First-principles data

r2SCAN ΔSCF on r2SCAN+rVV10 geometries gives a C atom (in C12H14Hf; bonded to 3 H and C; 1.1 Å above the adsorbate-free surface's top heavy atom) of the adsorbed product of the step O-H* + O-Hf(MeCp)2(OMe)* → (O)2Hf(MeCp)2* + MeOH (earlier: Hf(MeCp)2Me(OMe) binds at O-H and loses Me as CH4) on hydroxylated m-HfO2(-111) with terminal and bridging OH coverages of 2.3 and 2.3 nm⁻² (surface concentration Γ = 0.76 nm⁻²) (remark: its lab check passed, but had no case like this; the product may have lower forms) an EB(C 1s) (adsorbate-free surface E_vac = 0, calibrated to one experimental line) of 290.29 eV.
PBEsol on HSE06 geometries gives the model's 5 O atoms bonded to four Al in the amorphous Al2O3 in a stack of amorphous Al2O3 on bixbyite In2O3(001) (remark: atoms' shifts narrowly missed their lab check; one small model of the interface; includes this model's interface dipole) a mean initial-state O 1s binding-energy shift (relative to the mean line inside the bixbyite In2O3) of -0.12 eV, a lowest initial-state O 1s binding-energy shift (relative to the mean line inside the bixbyite In2O3) of -0.53 eV and a highest initial-state O 1s binding-energy shift (relative to the mean line inside the bixbyite In2O3) of 0.76 eV.
r2SCAN+rVV10 predicts that a Pca2_1 ZrO2 (110) slab in vacuum (8 cation layers) (polar along c, each face carrying 3 HF per 37 Å² surface cell) (remark: not checked against measurements) has a mean metal–ligand bond distance ⟨d⟩ in metal layer 1 numbered from the surface and averaged over the two faces of 2.115 Å, a mean metal–ligand bond distance ⟨d⟩ in metal layer 2 numbered from the surface and averaged over the two faces of 2.132 Å, a mean metal–ligand bond distance ⟨d⟩ in metal layer 3 numbered from the surface and averaged over the two faces of 2.146 Å and a mean metal–ligand bond distance ⟨d⟩ in metal layer 4 numbered from the surface and averaged over the two faces of 2.144 Å.
r2SCAN-D4//ωB97X-D3(BJ) gives the gas-phase dissociative ionization e⁻ + GeF(NH2)3 → Ge(NH2)3 + F⁺ + 2 e⁻ (remark: not checked against measurements) a thermochemical threshold at 0 K of 22.98 eV.